Computed values

Task: estimate the harmonic transition-state theory on RPBE//rev-vdW-DF2 result for the bond-breaking step CH3CH2I* → CH2CH2I* + hydrogen adatom on molybdenum (110) with a preadsorbed CH2CHCH2 density of 2.7 nm⁻² (periodic surface cell of 1.12 square nanometres) (remark: the barrier may be too high, as the path starts above the reactants' lowest state; any barrier to entering the layer is left out; the saddle is mainly another motion than the bond's breaking; further bonds break past the saddle).
Answer: log10 of the reactive sticking probability at 300 °C, assuming no blocking by the layer -7.2